Simulation summary

Compound	Case	Method	Remark	E_vac − E_VBM [eV]
GeBi2STe3	2D form, +4.5% uniaxial strain in its plane, at right angles to a shortest lattice vector, other dimensions held	PBE	doubtful: the k-points may have missed a band edge, or a crossing of bands	5.4
ScFeCl6	2D form	PBE	-	7.3
Fe2SbPSe6	2D form	r2SCAN+rVV10	doubtful	4.5
ZrAsBr	sheet, +2% biaxial strain in its plane	PBEsol	doubtful	6.3
Bi2S3	sheet, +3.6% biaxial strain in its plane	PBE	-	6.6
ordered W0.5Mo0.5Te2	2D form	HSE06	-	5.1
ZrSn2S3Se3	2D form	r2SCAN	-	6.5
ZrTe2O8	2D form	RPBE	-	8.4
ordered BiAsSe0.5S1.5Te	2D form	revPBE	doubtful	5.7
Bi2InSbSe6	sheet	PBEsol	doubtful	5.5
ZrSSe	2D form	HSE06	doubtful	6.3
ordered GaTe0.5Se0.5	2D form	HSE06@PBE	doubtful	5.5
Pb3Ge5S3Se5	2D form	PBE	doubtful	5.0
CdSc2Se4	2D form	HSE06	-	5.8
titanium dioxide (TiO2)	2D form	HSE06	-	9.4
lead(II) oxide (PbO)	2D form	LDA	-	5.0
tin selenide (SnSe)	2D form, +1.5% biaxial strain in its plane	PW91	-	4.6
ZnSn5O6	sheet	PBEsol	doubtful	5.2
zinc tungstate (ZnWO4)	2D form, +1% biaxial strain in its plane	HSE06	-	8.8
BiInTe3	sheet	PBE+D3(BJ)	doubtful	5.1
MoSe2	sheet, on the lattice of MoS2	LDA	-	5.4
ordered W0.5Mo0.5S2	2D form, +0.75% uniaxial strain in its plane, at right angles to a shortest lattice vector	r2SCAN	-	6.0
indium monoselenide (InSe)	2D form	PBE	-	5.9
IrNbS4	2D form	rSCAN	-	5.4
GeSSe	2D form, +1.5% biaxial strain in its plane	PBEsol	doubtful	6.1
GeSb2Te4	sheet, +1% uniaxial strain in its plane, at right angles to a shortest lattice vector	r2SCAN	doubtful	4.7
Hf2TiS6	sheet, +1% biaxial strain in its plane	vdW-DF	-	6.4
ZnO	sheet	PBE+D3	-	4.1
BiSbSe3	sheet	PBE	-	5.7
MoS2	sheet, -1% uniaxial strain along a shortest lattice vector	PBE+SOC	-	5.9
HfSSe	2D form, +0.75% biaxial strain in its plane	PBE	-	5.9
CdNi2Cl6	2D form	PBEsol+U	-	7.6